DFT results

| compound | system | method | remark | result |
|---|---|---|---|---|
| amorphous indium gallium oxide with an atomic In:Ga ratio of 2:1 | O atom (bonded to 3 In and 1 Ga at 1.82 to 2.56 Å), quenched structure 5, no defects | r2SCAN with semicore states | such values missed their lab check; a learned potential made the glass | ¹⁷O quadrupole coupling C_Q (eQV_zz/h) 3.65 MHz |
| amorphous gallium zinc oxide with an atomic Ga:Zn ratio of 5:1 | O atom (bonded to 2 Ga and 1 Zn at 1.84 to 2.10 Å), quenched structure 7, no defects | r2SCAN with semicore states | such values missed their lab check; a learned potential made the glass | ¹⁷O quadrupole coupling C_Q (eQV_zz/h) 4.96 MHz |
| amorphous multicomponent oxide with In, Ga and Zn cations in a mole ratio of 2:3:1 | O atom (bonded to 2 Ga and 1 Zn at 1.82 to 1.99 Å), quenched structure 5, no defects | r2SCAN with semicore states | such values missed their lab check; a learned potential made the glass | ¹⁷O quadrupole coupling C_Q (eQV_zz/h) 5.60 MHz |
| amorphous Ga2O3 | O atom (bonded to 3 Ga; 3.61 Å from the defect) at interstitial H (charge -1; as a hydroxyl; nearest metals Ga at 2.4 Å, Ga at 2.4 Å, Ga at 2.5 Å, Ga at 3.0 Å and Ga at 3.2 Å) | LAK on r2SCAN geometries | such values missed their lab check; a learned potential made the glass; metals trap two of the electrons | ¹⁷O quadrupole coupling C_Q (eQV_zz/h) 5.13 MHz |
| amorphous In-Ga-Zn oxide (In:Ga:Zn = 1:1:2) | O atom (bonded to 1 Ga and 2 Zn; 2.35 Å from the defect) at an O vacancy holding two H (charge +2; as one H on metal and a hydroxyl; the missing O was bonded to 1 Ga and 2 Zn; nearest metals Ga at 1.9 Å, Zn at 2.0 Å, Zn at 2.5 Å, Ga at 3.3 Å and Zn at 3.4 Å) | LAK on r2SCAN geometries | such values missed their lab check; a learned potential made the glass | ¹⁷O quadrupole coupling C_Q (eQV_zz/h) 4.07 MHz |
| amorphous multicomponent oxide with In, Ga and Zn cations in a mole ratio of 5:1:3 | O atom (bonded to 1 In, 1 Ga and 1 Zn at 1.85 to 2.07 Å), quenched structure 6, no defects | r2SCAN with semicore states | such values missed their lab check; a learned potential made the glass | ¹⁷O quadrupole coupling C_Q (eQV_zz/h) 4.07 MHz |
| amorphous gallium zinc oxide with an atomic Ga:Zn ratio of 1:2 | O atom (bonded to 4 Zn; 3.17 Å from the defect) at an O vacancy holding two H (charge 0; as two H on metals; the missing O was bonded to 1 Ga and 3 Zn; nearest metals Ga at 1.7 Å, Zn at 2.2 Å, Zn at 2.4 Å, Zn at 2.5 Å and Zn at 3.3 Å) | HSE06 on r2SCAN geometries | such values missed their lab check; a learned potential made the glass; includes a lasting rearrangement of the glass | ¹⁷O quadrupole coupling C_Q (eQV_zz/h) -2.07 MHz |
| amorphous indium zinc oxide with an atomic In:Zn ratio of 1:3 | O atom (bonded to 1 In and 2 Zn at 1.91 to 2.09 Å), quenched structure 6, no defects | r2SCAN with semicore states | such values missed their lab check; a learned potential made the glass | ¹⁷O quadrupole coupling C_Q (eQV_zz/h) 5.14 MHz |
| amorphous In-Zn oxide (In:Zn = 5:1) | O atom (bonded to 4 In at 2.10 to 2.27 Å), defect-free, quenched sample 4 | r2SCAN with semicore states | such values missed their lab check; a learned potential made the glass | ¹⁷O quadrupole coupling C_Q (eQV_zz/h) 2.47 MHz |
| amorphous gallium zinc oxide with an atomic Ga:Zn ratio of 2:1 | O atom (bonded to 2 Ga and 1 Zn; 3.22 Å from the defect) at interstitial H (charge -1; as a hydroxyl; nearest metals Ga at 2.4 Å, Zn at 2.5 Å, Zn at 3.1 Å, Ga at 3.1 Å and Zn at 3.2 Å) | DFT (r2SCAN) | such values missed their lab check; a learned potential made the glass; it may ionize in a larger cell; metals trap two of the electrons | ¹⁷O quadrupole coupling C_Q (eQV_zz/h) 4.55 MHz; quadrupolar asymmetry 0.71 |
| amorphous In-Ga-Zn oxide (In:Ga:Zn = 1:4:1) | O atom (neighbours Ga at 1.84 Å (which has 3 O), Ga at 2.11 Å (4 O), Ga at 2.16 Å (6 O), Ga at 2.19 Å (5 O); 2.23 Å from the defect) at an O vacancy holding one H (charge -1; as H on metal; the missing O was bonded to 1 In and 3 Ga; nearest metals Ga at 1.8 Å, Ga at 2.0 Å, In at 2.5 Å, Ga at 2.5 Å and Ga at 3.1 Å) | LAK on r2SCAN geometries | such values missed their lab check; a learned potential made the glass; metals trap two of the electrons, and in HSE06 such forms are almost never as stable as charge +1; the sign means little, as η is near 1 | ¹⁷O quadrupole coupling C_Q (eQV_zz/h) -2.23 MHz; quadrupolar asymmetry 0.86 |
| amorphous InGaZnO4 | O atom (bonded to 2 Ga and 1 Zn; 3.09 Å from the defect) at an O vacancy with one H 2.2 Å away (charge -1; as H on metal; the missing O was bonded to 1 Ga and 2 Zn; the metals nearest to the vacant site are Zn at 1.6 Å, Ga at 1.7 Å, Zn at 1.7 Å, Zn at 2.7 Å and Zn at 3.3 Å) | DFT (r2SCAN) | such values missed their lab check; a learned potential made the glass; it may ionize in a larger cell; metals trap two of the electrons, and in HSE06 such forms are almost never as stable as charge +1 | ¹⁷O quadrupole coupling C_Q (eQV_zz/h) 4.37 MHz; quadrupolar asymmetry 0.86 |